Simulation summary

C3H12Li2N6O7S (C2/c); r²SCAN+rVV10; electron density-of-states effective mass 1.9 m_0; effective density of states in the conduction band at 300 K 6.6e+19 cm^-3; E_CB2 − E_CB1 0.08 eV; m_h* 7.1 m_0; valence-band density-of-states effective mass 11 m_0; N_V (300 K) 9.2e+20 cm^-3
ScNpZrO6 (P42nm); DFT (r2SCAN); electron density-of-states effective mass 3.3 m_0; effective density of states in the conduction band at 300 K 1.5e+20 cm^-3; energy distance to the next-lowest conduction band with the same spin orientation 0.13 eV; spin splitting between the conduction band edges 0.62 eV; m_h* 14 m_0; valence-band density-of-states effective mass 18 m_0
Mn2P3O10 (P-1); r²SCAN+U; electron density-of-states effective mass 6.0 m_0; effective density of states in the conduction band at 300 K 3.7e+20 cm^-3; energy distance to the next-lowest conduction band with the same spin orientation 0.06 eV; spin splitting between the conduction band edges 2.29 eV; m_h* 7.0 m_0; valence-band density-of-states effective mass 5.1 m_0
PaInLiCl6 (P-31c); r²SCAN+rVV10; electron density-of-states effective mass 19 m_0; effective density of states in the conduction band at 300 K 2.1e+21 cm^-3; energy distance to the next-lowest conduction band with the same spin orientation 0.00 eV; spin splitting between the conduction band edges 0.34 eV; valence-band density-of-states effective mass 21 m_0; N_V (300 K) 2.4e+21 cm^-3
Y3O8Se2Cl (Pnma); DFT (r2SCAN); electron density-of-states effective mass 6.1 m_0; effective density of states in the conduction band at 300 K 3.8e+20 cm^-3; E_CB2 − E_CB1 0.00 eV; m_h* 4.1 m_0; valence-band density-of-states effective mass 4.6 m_0; N_V (300 K) 2.5e+20 cm^-3
RhInLi2O4 (P2/m); DFT (r2SCAN); electron density-of-states effective mass 1.0 m_0; effective density of states in the conduction band at 300 K 2.6e+19 cm^-3; E_CB2 − E_CB1 1.02 eV; m_h* 2.3 m_0; valence-band density-of-states effective mass 2.5 m_0; N_V (300 K) 9.7e+19 cm^-3
C6H6AgN3O5 (P-1); r²SCAN+rVV10; electron density-of-states effective mass 3.4 m_0; effective density of states in the conduction band at 300 K 1.6e+20 cm^-3; E_CB2 − E_CB1 0.04 eV; valence-band density-of-states effective mass 18 m_0; N_V (300 K) 2e+21 cm^-3; energy separation ΔE to the next valence band 0.33 eV
alpha-manganese sulfide; DFT (r2SCAN); electron density-of-states effective mass 4.1 m_0; effective density of states in the conduction band at 300 K 2.1e+20 cm^-3; energy distance to the next-lowest conduction band with the same spin orientation 0.86 eV; m_h* 0.44 m_0; valence-band density-of-states effective mass 0.89 m_0; N_V (300 K) 2.1e+19 cm^-3
MgScO4B (Pmc21); DFT (r2SCAN); electron density-of-states effective mass 2.8 m_0; effective density of states in the conduction band at 300 K 1.2e+20 cm^-3; E_CB2 − E_CB1 0.10 eV; m_h* 8.4 m_0; valence-band density-of-states effective mass 14 m_0; N_V (300 K) 1.3e+21 cm^-3
K3SiSe3 (C2/m); r²SCAN+rVV10; electron density-of-states effective mass 1.5 m_0; effective density of states in the conduction band at 300 K 4.6e+19 cm^-3; E_CB2 − E_CB1 0.47 eV; m_h* 1.6 m_0; valence-band density-of-states effective mass 3.5 m_0; N_V (300 K) 1.6e+20 cm^-3
germanium nitride (Ge3N4) (I-43d); DFT (r2SCAN); electron density-of-states effective mass 0.23 m_0; effective density of states in the conduction band at 300 K 2.7e+18 cm^-3; E_CB2 − E_CB1 1.19 eV; m_h* 1.9 m_0; valence-band density-of-states effective mass 23 m_0; N_V (300 K) 2.8e+21 cm^-3
CdTl2Cl2F2 (I4/mmm); DFT (r2SCAN); electron density-of-states effective mass 0.56 m_0; effective density of states in the conduction band at 300 K 1.1e+19 cm^-3; E_CB2 − E_CB1 2.87 eV; m_h* 0.92 m_0; valence-band density-of-states effective mass 3.3 m_0; N_V (300 K) 1.5e+20 cm^-3
MnCaRb2F6 (Fm-3m); r²SCAN+U; electron density-of-states effective mass 0.31 m_0; effective density of states in the conduction band at 300 K 4.4e+18 cm^-3; energy distance to the next-lowest conduction band with the same spin orientation 2.62 eV; spin splitting between the conduction band edges 0.30 eV; m_h* 5.5 m_0; valence-band density-of-states effective mass 16 m_0
ZrPN3 (C2/c); DFT (r2SCAN); electron density-of-states effective mass 1.7 m_0; effective density of states in the conduction band at 300 K 5.5e+19 cm^-3; E_CB2 − E_CB1 0.22 eV; m_h* 1.4 m_0; valence-band density-of-states effective mass 1.7 m_0; N_V (300 K) 5.6e+19 cm^-3
Ca2BrClF2 (P4mm); r²SCAN+rVV10; electron density-of-states effective mass 0.72 m_0; effective density of states in the conduction band at 300 K 1.5e+19 cm^-3; E_CB2 − E_CB1 0.43 eV; m_h* 6.5 m_0; valence-band density-of-states effective mass 15 m_0; N_V (300 K) 1.5e+21 cm^-3
ScHo2K3O6 (C2/m); DFT (r2SCAN); electron density-of-states effective mass 1.4 m_0; effective density of states in the conduction band at 300 K 4e+19 cm^-3; E_CB2 − E_CB1 0.72 eV; m_h* 2.1 m_0; valence-band density-of-states effective mass 4.0 m_0; N_V (300 K) 2e+20 cm^-3
C21H23NO5S (P1); r²SCAN+rVV10; electron density-of-states effective mass 8.2 m_0; effective density of states in the conduction band at 300 K 5.9e+20 cm^-3; E_CB2 − E_CB1 0.83 eV; m_h* 10 m_0; valence-band density-of-states effective mass 12 m_0; N_V (300 K) 1e+21 cm^-3
NiCu2F9 (C2); r²SCAN+U; electron density-of-states effective mass 7.7 m_0; effective density of states in the conduction band at 300 K 5.4e+20 cm^-3; energy distance to the next-lowest conduction band with the same spin orientation 0.02 eV; m_h* 2.0 m_0; valence-band density-of-states effective mass 5.7 m_0; N_V (300 K) 3.4e+20 cm^-3
CrIn3S6 (R3); DFT (r2SCAN); electron density-of-states effective mass 3.1 m_0; effective density of states in the conduction band at 300 K 1.3e+20 cm^-3; energy distance to the next-lowest conduction band with the same spin orientation 0.20 eV; m_h* 3.6 m_0; valence-band density-of-states effective mass 6.0 m_0; N_V (300 K) 3.7e+20 cm^-3
C11H8Cl2N2OS (P-1); r²SCAN+rVV10; electron density-of-states effective mass 5.9 m_0; effective density of states in the conduction band at 300 K 3.6e+20 cm^-3; E_CB2 − E_CB1 0.08 eV; m_h* 27 m_0; valence-band density-of-states effective mass 14 m_0; N_V (300 K) 1.4e+21 cm^-3
rhodonite (manganese metasilicate); r²SCAN+U; electron density-of-states effective mass 0.28 m_0; effective density of states in the conduction band at 300 K 3.7e+18 cm^-3; energy distance to the next-lowest conduction band with the same spin orientation 1.20 eV; spin splitting between the conduction band edges 0.16 eV; m_h* 22 m_0; valence-band density-of-states effective mass 11 m_0
K2CuF8 (C2/m); DFT (r2SCAN); electron density-of-states effective mass 5.3 m_0; effective density of states in the conduction band at 300 K 3.1e+20 cm^-3; energy distance to the next-lowest conduction band with the same spin orientation 2.00 eV; spin splitting between the conduction band edges 0.53 eV; m_h* 38 m_0; valence-band density-of-states effective mass 19 m_0
Tl4FrCl5 (Immm); r²SCAN+rVV10; electron density-of-states effective mass 0.76 m_0; effective density of states in the conduction band at 300 K 1.7e+19 cm^-3; E_CB2 − E_CB1 0.17 eV; m_h* 0.91 m_0; valence-band density-of-states effective mass 1.4 m_0; N_V (300 K) 4.2e+19 cm^-3
Cs3KF4 (Cmmm); DFT (r2SCAN); electron density-of-states effective mass 0.53 m_0; effective density of states in the conduction band at 300 K 9.7e+18 cm^-3; E_CB2 − E_CB1 0.19 eV; m_h* 2.2 m_0; valence-band density-of-states effective mass 8.7 m_0; N_V (300 K) 6.4e+20 cm^-3